With LAK on r2SCAN geometries, we obtain for a Ga atom (bonded to 5 O; 3.10 Å from the defect) at an O vacancy (charge 0; the missing O was bonded to 3 Ga and 1 Zn; nearest metals Ga at 1.6 Å, Ga at 1.7 Å, Ga at 2.1 Å, Zn at 2.4 Å and Ga at 3.1 Å) in amorphous GaZnO_x (Ga/Zn = 1/2) (remark: such values missed their lab check; a learned potential made the glass; the sign means little, as η is near 1) a ⁷¹Ga QCC (C_Q) of -11.3 MHz.
With optB86b-vdW on r2SCAN geometries, we obtain for Y migration by the vacancy mechanism in Ru2Al3 [I4/mmm] (on Ru's site, paired with a vacancy of Ru) (remark: the same calculation in r2SCAN missed its lab check; an upper bound) an activation energy for diffusion with a frozen-in vacancy concentration of 2.33 eV.
With TASK on r2SCAN geometries, we obtain for rhombohedral (R3m) InGaZnO₄ in which 1.56% of the O is replaced by I ([I] = 7.7×10²⁰ cm⁻³) (Ga and Zn on distinct layers, neutral supercell dopants, site coordinated by 1 Ga + 3 Zn, host r2SCAN lattice constants, SOC neglected) (remark: the same calculation in HSE06 missed its lab check) a rigid-band blue shift of the absorption edge of the undoped host at the same electron density of 0.922 eV, a rigid-band conductivity effective mass of the pure host at the same free-electron density of 0.402 m_0 and an unscreened intraband plasma energy ħω_p of the dopant-free host with the Fermi level rigidly shifted to the same electron density of 1.62 eV.
With CCSD(T)//ωB97X-D3(BJ), we obtain for the gas-phase ion-pair formation e⁻ + IrCp(OH2) → Ir(OH2)⁺ + Cp⁻ + e⁻ (remark: not checked against measurements; includes a large, rough spin-orbit shift; a ground state's spin is unsure) a 0 K thermochemical threshold energy of 9.10 eV.
With TASK on r2SCAN geometries, we obtain for BAs (F-43m) with Ge on 6.25% of the B sites (2.3×10²¹ cm⁻³) (periodic array of neutral dopants, at the undoped r2SCAN lattice, no spin-orbit coupling) (remark: not checked against measurements) an EV(doped) − EV(undoped) with the host cores aligned of -0.055 eV, a VBM spectral weight of 98 %, a percentage contribution of germanium to the valence band maximum (VBM) of 3.9 %, a ΔE_CBM (doped minus undoped, host cores aligned) of -0.231 eV, a Bloch spectral weight of the CB edge of 94 % and a proportion of the CBM wavefunction residing on Ge of 9.3 %.
Calculations on the reaction Sn(NMe2)4 → Sn(NMe2)3* + NMe2* (dissociative adsorption) on bare anatase TiO₂(101) (cell area 1.16 nm²) with RPBE//r2SCAN+rVV10 (remark: r2SCAN+rVV10 missed its lab check on barriers; crowded by its periodic images) yield an intrinsic activation energy (adsorbed state to transition state) of -0.46 eV, a transition-state energy relative to the separated reactants of 0.87 eV, an activation energy of the backward reaction of 0.02 eV and an overall energy barrier (largest rise from any state to a subsequent one) of 1.32 eV.
With transition-state theory on ωB97M-V//r2SCAN+rVV10, we obtain for the reaction GaCl3(g) + H* → GaCl2* + HCl(g) (exchange with a surface group; the two bonds swap partners) at a surface Ge atom on H-terminated Ge(110) (1.36 nm² supercell) (remark: not checked against measurements) a log10 of the reaction rate per free site in s⁻¹ from the gas at 1 Torr and 300 °C of -6.7, a log10 of the reaction rate per free site in s⁻¹ from the gas at 1 Torr and 400 °C of -5.4, a log10 of the reaction rate per free site in s⁻¹ from the gas at 1 Torr and 500 °C of -4.3, a lg(k/s⁻¹), adsorbed state → TS, at 300 °C of -0.6, a lg(k/s⁻¹), adsorbed state → TS, at 400 °C of 1.5 and a lg(k/s⁻¹), adsorbed state → TS, at 500 °C of 3.0.
Calculations on the (112̄2) symmetric tilt grain boundary about [11̄00] in h.c.p. Ru (extension normal to the interface at 0 K, in-plane cell vectors frozen, 44-site bicrystal, minimum width 4.7 Å, interfaces 13 Å apart, 450 eV kinetic energy cutoff, strain relative to the solute-free bicrystal length, tensile stress positive) with r2SCAN (remark: a rearranged structure's, as it has already given way in part) yield a normal stress σ at a strain of 15% of 36.9 GPa, a normal stress σ at a strain of 18% of 37.6 GPa, a normal stress σ at a strain of 18.75% of 37.6 GPa and a normal stress σ at a strain of 19.5% of 37.4 GPa.